{"formula": "gaseous CH3CH(OH)CH2NCH2", "case": "10 Pa in N2 carrier gas at 100 Pa", "xc": "unimolecular rate theory on CCSD(T)//PBE0-D3(BJ)", "remark": "the same calculation in ωB97M-V missed its lab check on main-group rates; faster routes may be missing", "log₁₀ k_uni,tot (s⁻¹), upper bound for one-step decomposition at T = 100 °C": -23.8, "log₁₀ k_uni,tot (s⁻¹), upper bound for one-step decomposition at T = 200 °C": -14.6, "log₁₀ k_uni,tot (s⁻¹), upper bound for one-step decomposition at T = 300 °C": -8.5, "log₁₀ k_uni,tot (s⁻¹), upper bound for one-step decomposition at T = 400 °C": -4.2, "temperature giving an upper bound of 0.01 s⁻¹ on the total first-order rate constant for one-step unimolecular decomposition [°C]": 465}
{"formula": "gaseous NbBr3", "case": "10 Pa in N2 carrier gas at 100 Pa", "xc": "unimolecular rate theory on PBE0-D3(BJ)", "remark": "the same calculation in ωB97M-V missed its lab check on main-group rates", "log₁₀ k_uni,tot (s⁻¹), upper bound for one-step decomposition at T = 100 °C": -35.1, "log₁₀ k_uni,tot (s⁻¹), upper bound for one-step decomposition at T = 200 °C": -25.0, "log₁₀ k_uni,tot (s⁻¹), upper bound for one-step decomposition at T = 300 °C": -18.6, "log₁₀ k_uni,tot (s⁻¹), upper bound for one-step decomposition at T = 400 °C": -14.1}
{"formula": "gaseous Pt(PF3)4", "case": "10 Pa in 100 Pa of N2", "xc": "unimolecular rate theory on ωB97M(2)//PBE0-D3(BJ)", "remark": "the same calculation in ωB97M-V missed its lab check on main-group rates", "log₁₀ k_uni,tot (s⁻¹), upper bound for one-step decomposition at T = 100 °C": 4.2, "log₁₀ k_uni,tot (s⁻¹), upper bound for one-step decomposition at T = 200 °C": 6.1, "log₁₀ k_uni,tot (s⁻¹), upper bound for one-step decomposition at T = 300 °C": 6.6, "log₁₀ k_uni,tot (s⁻¹), upper bound for one-step decomposition at T = 400 °C": 6.7}
{"formula": "gaseous AlH2(MeCp)", "case": "10 Pa in 100 Pa of N2", "xc": "unimolecular rate theory on PBE0-D3(BJ)", "remark": "the same calculation in ωB97M-V missed its lab check on main-group rates", "log₁₀ k_uni,tot (s⁻¹), upper bound for one-step decomposition at T = 100 °C": -14.0, "log₁₀ k_uni,tot (s⁻¹), upper bound for one-step decomposition at T = 200 °C": -8.2, "log₁₀ k_uni,tot (s⁻¹), upper bound for one-step decomposition at T = 300 °C": -4.4, "log₁₀ k_uni,tot (s⁻¹), upper bound for one-step decomposition at T = 400 °C": -1.8, "temperature giving an upper bound of 0.01 s⁻¹ on the total first-order rate constant for one-step unimolecular decomposition [°C]": 390}